a-InGaZnO₄ (cooling rate 3 K/ps), O atom (bonded to 4 In; 3.68 Å from the defect) at an O vacancy holding one H (charge -1; as H on metal; the missing O was bonded to 2 In and 2 Zn; nearest metals In at 1.7 Å, Zn at 1.9 Å, In at 2.1 Å, Zn at 2.4 Å and Ga at 3.4 Å)
functional: r²SCAN
remark: not checked against measurements; a learned potential made the glass; it may ionize in a larger cell; metals trap two of the electrons, and in HSE06 such forms are almost never as stable as charge +1; without the cell's charged background, about 0.2 eV higher per unit of positive charge; with the core hole its sign may differ
O 1s binding energy shift without final-state effects, relative to the O average in the defect-free film: 0.10 eV
initial-state O 1s core-level shift (CLS) from the same atom's binding energy in the pristine structure: -0.31 eV

Ga₂O₃ (amorphous), O atom (bonded to 3 Ga; 2.77 Å from the defect) at interstitial H (charge +1; as a hydroxyl; nearest metals Ga at 2.4 Å, Ga at 2.5 Å, Ga at 2.7 Å, Ga at 3.0 Å and Ga at 3.5 Å)
functional: r²SCAN
remark: not checked against measurements; a learned potential made the glass; includes a lasting rearrangement of the glass; without the cell's charged background, about 0.2 eV higher per unit of positive charge; with the core hole its sign may differ
O 1s binding energy shift without final-state effects, relative to the O average in the defect-free film: -0.24 eV
initial-state O 1s core-level shift (CLS) from the same atom's binding energy in the pristine structure: -0.07 eV

Ga-Zn-O in the amorphous phase (Ga:Zn at. ratio 1:5), O atom (bonded to 1 Ga and 3 Zn; 2.88 Å from the defect) at interstitial H (charge -1; as H on metal; nearest metals Zn at 1.8 Å, Zn at 1.8 Å, Zn at 2.6 Å, Zn at 2.8 Å and Zn at 2.8 Å)
functional: r²SCAN
remark: not checked against measurements; a learned potential made the glass; usually not the lowest form at this charge; without the cell's charged background, about 0.2 eV higher per unit of positive charge; with the core hole its sign may differ
O 1s binding energy shift without final-state effects, relative to the O average in the defect-free film: 0.01 eV
initial-state O 1s core-level shift (CLS) from the same atom's binding energy in the pristine structure: -0.24 eV

In-Zn-O in the amorphous phase (In:Zn at. ratio 5:1), O atom (bonded to 3 In; 3.27 Å from the defect) at an O vacancy holding two H (charge +2; as one H on metal and a hydroxyl; the missing O was bonded to 3 In; nearest metals In at 1.9 Å, In at 2.2 Å, In at 2.7 Å, In at 3.1 Å and In at 3.3 Å)
functional: r²SCAN
remark: not checked against measurements; a learned potential made the glass; without the cell's charged background, about 0.2 eV higher per unit of positive charge; with the core hole its sign may differ
O 1s binding energy shift without final-state effects, relative to the O average in the defect-free film: -0.09 eV
initial-state O 1s core-level shift (CLS) from the same atom's binding energy in the pristine structure: 0.04 eV

amorphous In-Ga-Zn-O (In:Ga:Zn = 3:2:1), O atom (bonded to 3 In and 1 Ga; 2.65 Å from the defect) at interstitial H (charge -1; as H on metal; nearest metals Ga at 1.6 Å, Ga at 2.9 Å, In at 3.0 Å, Zn at 3.5 Å and Ga at 3.5 Å)
functional: r²SCAN
remark: not checked against measurements; a learned potential made the glass; usually not the lowest form at this charge; without the cell's charged background, about 0.2 eV higher per unit of positive charge; with the core hole its sign may differ
O 1s binding energy shift without final-state effects, relative to the O average in the defect-free film: -0.28 eV
initial-state O 1s core-level shift (CLS) from the same atom's binding energy in the pristine structure: -0.21 eV

amorphous In-Ga-Zn-O (In:Ga:Zn = 5:1:3), O atom (neighbours Zn at 2.01 Å (which has 5 O), In at 2.10 Å (6 O), In at 2.10 Å (5 O), In at 2.27 Å (6 O)), defect-free, quenched sample 6
functional: r²SCAN
remark: not checked against measurements; a learned potential made the glass
O 1s binding energy shift without final-state effects, relative to the O average in the defect-free film: -0.37 eV

amorphous In-Ga-Zn oxide (In:Ga:Zn = 2:1:3), O atom (bonded to 4 Zn; 2.40 Å from the defect) at interstitial H (charge -1; as H on metal; nearest metals Zn at 1.9 Å, In at 1.9 Å, Zn at 2.1 Å, Zn at 2.2 Å and In at 3.4 Å)
functional: r²SCAN
remark: not checked against measurements; a learned potential made the glass; usually not the lowest form at this charge; includes a lasting rearrangement of the glass; without the cell's charged background, about 0.2 eV higher per unit of positive charge; with the core hole its sign may differ
O 1s binding energy shift without final-state effects, relative to the O average in the defect-free film: 0.03 eV
initial-state O 1s core-level shift (CLS) from the same atom's binding energy in the pristine structure: 0.08 eV

Ga-Zn-O in the amorphous phase (Ga:Zn at. ratio 5:1), O atom (neighbours Ga at 1.84 Å (which has 4 O), Ga at 1.88 Å (5 O), Ga at 1.93 Å (5 O)), defect-free, quenched sample 8
functional: r²SCAN
remark: not checked against measurements; a learned potential made the glass
O 1s binding energy shift without final-state effects, relative to the O average in the defect-free film: -0.30 eV